{"compound": "BCl₂ + Br⁻ channel of DEA to gaseous BCl₂Br", "method": "ωB97M-V//ωB97X-D3(BJ)", "remark": "not checked against measurements", "0 K thermochemical threshold energy [eV]": 1.05}
{"compound": "gas-phase dissociative ionization e⁻ + AlH2(NMe3) → AlH(NMe3) + H⁺ + 2 e⁻", "method": "PBE0-D3(BJ)//ωB97X-D3(BJ)", "remark": "not checked against measurements", "0 K thermochemical threshold energy [eV]": 16.18}
{"compound": "gas-phase dissociative electron attachment e⁻ + SiEt(OMe)2 → SiEt(OMe)⁻ + OCH3", "method": "B2GP-PLYP-D3(BJ)//ωB97X-D3(BJ)", "remark": "not checked against measurements", "0 K thermochemical threshold energy [eV]": 3.26}
{"compound": "the gas-phase dissociative ionization e⁻ + ZnMe(SH) → Zn(SH)⁺ + CH3 + 2 e⁻", "method": "ωB97M-V//ωB97X-D3(BJ)", "remark": "not checked against measurements", "0 K thermochemical threshold energy [eV]": 11.27}
{"compound": "gas-phase ion-pair formation e⁻ + SnH2(NH2) → SnH2⁺ (as loosely held pieces) + NH2⁻ + e⁻", "method": "ωB97M-V//ωB97X-D3(BJ)", "remark": "not checked against measurements", "0 K thermochemical threshold energy [eV]": 9.13}
{"compound": "the gas-phase dissociative ionization e⁻ + SnH3(NHMe) → SnH3 + NHMe⁺ (rearranged) + 2 e⁻", "method": "PBE0-D3(BJ)//ωB97X-D3(BJ)", "remark": "not checked against measurements", "0 K thermochemical threshold energy [eV]": 8.77}
{"compound": "the gas-phase dissociative electron attachment e⁻ + CH2FCH=CH2 → allyl⁻ + F", "system": "parent molecule: 3-fluoropropene, allyl: allyl radical", "method": "B2GP-PLYP-D3(BJ)//ωB97X-D3(BJ)", "remark": "not checked against measurements", "0 K thermochemical threshold energy [eV]": 3.62}
{"compound": "gas-phase dissociative ionization e⁻ + AlMe(NH2)2 → Al(NH2)2⁺ + CH3 + 2 e⁻", "method": "CCSD(T)//ωB97X-D3(BJ)", "remark": "not checked against measurements", "0 K thermochemical threshold energy [eV]": 10.28}